Calculated properties

According to r2SCAN, orthorhombic Na₂GeO₃ in Cmc2₁ (T/K = 300) has a cubic anharmonic force as a percentage of the harmonic force at classical thermal displacements of 18, a four-phonon percentage of the total scattering rate of heat-carrying phonons of 10 and a percentage of κ_lat carried by phonon coherences of 8.